Q: What does PBEsol ΔSCF on r2SCAN+rVV10 geometries give for a surface N atom (bonded to 2 H and Si, and to Ga of the adsorbate; donating 2 H bonds to N; 0.1 Å below the adsorbate-free surface's top heavy atom) beside intact adsorbed GaCl3 on β-Si3N4(0001) surface with 6.0 NH2 and 6.0 NH groups per nm² (θ = 0.67 nm⁻²) (remark: its lab check passed, but had no case like this)?
A: The binding energy Eb of the nitrogen 1s level with respect to the vacuum level of the surface without adsorbates (calibrated to one measured line) is 403.01 eV and the N 1s binding energy shift relative to the substrate peak is 2.46 eV.

Task: estimate the HSE06 ΔSCF on r2SCAN+rVV10 geometries result for AlN(0001) with 75% NH2 and 25% NH3 on the top-layer Al sites (remark: its lab check passed, but had no case like this; the slab has an unscreened polarization field).
Answer: bulk-like N 1s binding energy at about 6 Å depth (vacuum-level reference, calibrated using one measured line) 400.76 eV

Task: estimate the HSE06 ΔSCF on r2SCAN+rVV10 geometries result for an N atom (in C3H8N; bonded to 2 C, and to Hf of the surface) of the adsorbed product of the step Hf(NEtMe)4 → Hf(NEtMe)3* + NEtMe* on clean monoclinic HfO2(-111) surface (θ = 0.76 nm⁻²) (remark: its lab check passed, but had no case like this; the product may have lower forms).
Answer: binding energy Eb of the nitrogen 1s level with respect to the vacuum level of the surface without adsorbates (calibrated to one measured line) 401.94 eV

Q: What does PBEsol ΔSCF on r2SCAN+rVV10 geometries give for an N atom (bonded to 2 H and C, and to Ru of the surface) of intact adsorbed MeNH2 on bare Ru(0001) (coverage 0.99 per nm²) (remark: its lab check passed, but had no case like this)?
A: The binding energy Eb of the nitrogen 1s level with respect to the Fermi energy after calibration to one experimental line is 399.81 eV.

Task: estimate the RPBE ΔSCF on r2SCAN+rVV10 geometries result for an N atom (bonded to 2 C, and to Si of the surface) of intact adsorbed pyridine on (111)-oriented CoSi2 with a bare surface ending in the atomic planes Si, Co, Si (θ = 0.91 nm⁻²) (remark: its lab check passed, but had no case like this).
Answer: binding energy Eb of the nitrogen 1s level with respect to the Fermi energy after calibration to one experimental line 399.64 eV

Task: estimate the r2SCAN ΔSCF on r2SCAN+rVV10 geometries result for an N atom (bonded to 2 C and Al; accepting an H bond from O; one of 2 alike) of intact adsorbed Al(NMe2)3 on (101)-oriented α-cristobalite SiO2 with a single-silanol surface concentration of 4.9 × 10¹⁴ cm⁻² (θ = 0.61 nm⁻²) (remark: its lab check passed, but had no case like this; at best metastable, as a reacted form is lower).
Answer: binding energy Eb of the nitrogen 1s level with respect to the vacuum level of the surface without adsorbates (calibrated to one measured line) 403.56 eV

Task: estimate the r2SCAN ΔSCF on r2SCAN+rVV10 geometries result for an N atom (bonded to 3 C) of gaseous N,N'-diisopropyl-N'',N''-dimethylguanidine (Hguan) (free gas-phase molecule).
Answer: N 1s photoelectron peak position on a vacuum-referenced binding-energy scale calibrated with one experimental line 404.71 eV, ΔEB(N 1s) relative to N bound to 3 H in NH3(g) -0.81 eV, initial-state part of BE(N 1s) − BE(1s of N bonded to 3 H in NH3 gas) 0.89 eV and core-hole screening part of the N 1s CLS relative to N coordinated to 3 H in an isolated NH3 molecule -1.70 eV

Q: What does HSE06 ΔSCF on r2SCAN+rVV10 geometries give for an N atom (bonded to N; one of 2 alike) of gaseous nitrogen (N2) (free gas-phase molecule)?
A: The N 1s photoelectron peak position on a vacuum-referenced binding-energy scale calibrated with one experimental line is 409.95 eV and the ΔEB(N 1s) relative to N bound to 3 H in NH3(g) is 4.43 eV.

Q: What does r2SCAN ΔSCF on r2SCAN+rVV10 geometries give for an N atom (bonded to 3 H, and to Zn of the surface; donating an H bond to O) of intact adsorbed NH3 on pristine surface of amorphous InGaZnO4 (θ = 0.86 nm⁻²) (remark: its lab check passed, but had no case like this; one small patch, and a learned potential made the glass)?
A: The binding energy Eb of the nitrogen 1s level with respect to the vacuum level of the surface without adsorbates (calibrated to one measured line) is 406.65 eV.

Q: What does HSE06 ΔSCF on r2SCAN+rVV10 geometries give for an N atom (in C5H9N2, which has no bond to the surface; bonded to 3 C; one of 2 alike) of reacted 1,3-dimethylimidazol-2-ylidene (turned into C5H9N2 (with H from the slab, with no bond to the surface)) on OH-terminated 4H-SiC(0001) (one OH per surface Si atom) (θ = 1.02 nm⁻²) (remark: an idealized termination; other products may be lower; less sure, as electrons probably drifted into a level that the hole pulls down)?
A: The binding energy Eb of the nitrogen 1s level with respect to the vacuum level of the surface without adsorbates (calibrated to one measured line) is 407.68 eV.

Q: What does PBEsol ΔSCF on r2SCAN+rVV10 geometries give for an N atom (in NH2; bonded to 2 H, and to Si of the surface; donating an H bond to N; one of 2 alike) of reacted N2H4 (split into 2 × NH2 (on Si)) on clean NiSi(010) slab (Miller indices referred to the Pnma cell with b shortest) (θ = 0.89 nm⁻²) (remark: its lab check passed, but had no case like this; the thin slab distorts; the surface is metastable, as it has a lower form; other products may be lower)?
A: The binding energy Eb of the nitrogen 1s level with respect to the Fermi energy after calibration to one experimental line is 397.77 eV.

Task: estimate the r2SCAN ΔSCF result for an N atom (bonded to 5 Ti at 2.04 to 2.17 Å; 4.0 Å from the defect's centre; in the electrode's outer plane) at La on Al's site (3.6 Å into the amorphous Al2O3 from the electrode's outer plane) in a stack of a-Al2O3 between two TiN(001) contacts (5.2 extra O/nm²) (remark: atoms' shifts narrowly missed their lab check; one small model of the interface; the stack has a lower, rebuilt form; includes a wider rearrangement of the stack; atoms move off their sites).
Answer: binding energy of the nitrogen 1s core level from the Fermi energy, calibrated using one experimental line 396.30 eV and N 1s BE shift vs. the mean BE inside the defect-free electrode -0.99 eV

Task: estimate the PBEsol ΔSCF on r2SCAN+rVV10 geometries result for an N atom (bonded to 2 C and Hf, and to Al of the surface; one of 3 alike) of intact adsorbed Hf(NEtMe)4 on clean α-Al2O3(0001) (θ = 0.73 nm⁻²) (remark: its lab check passed, but had no case like this).
Answer: binding energy Eb of the nitrogen 1s level with respect to the vacuum level of the surface without adsorbates (calibrated to one measured line) 403.62 eV

Task: estimate the r2SCAN ΔSCF on r2SCAN+rVV10 geometries result for an N atom (bonded to 2 C and Si, and to Ta of the surface) of intact adsorbed SiMe3(NMe2) on structurally distorted (100)-oriented cubic TaN with a bare surface (θ = 0.65 nm⁻²) (remark: its lab check passed, but had no case like this; the thin slab distorts; the surface is metastable, as it has a lower form; the slab is probably too thin, so it may be 0.4 eV off; at best metastable, as a reacted form is lower; the hole is probably overscreened in this small cell).
Answer: binding energy Eb of the nitrogen 1s level with respect to the Fermi energy after calibration to one experimental line 400.77 eV, N 1s binding energy shift relative to the substrate peak 2.35 eV and N 1s final-state shift vs. the substrate line 1.60 eV

Task: estimate the PBEsol ΔSCF on r2SCAN+rVV10 geometries result for an N atom (bonded to 3 C) of gaseous N,N-dimethylpropylamine (NMe2Pr) (free gas-phase molecule).
Answer: N 1s photoelectron peak position on a vacuum-referenced binding-energy scale calibrated with one experimental line 404.67 eV and ΔEB(N 1s) relative to N bound to 3 H in NH3(g) -0.84 eV

Task: estimate the PBEsol ΔSCF on r2SCAN+rVV10 geometries result for an N atom (bonded to 2 C and Zr) of intact adsorbed ZrCp(NMe2)3 on pristine p(2×2)-reconstructed Si(100) with buckled dimers (θ = 0.85 nm⁻²) (remark: its lab check passed, but had no case like this; partly dissociated, with a bond stretched by over 18%).
Answer: binding energy Eb of the nitrogen 1s level with respect to the vacuum level of the surface without adsorbates (calibrated to one measured line) 403.32 eV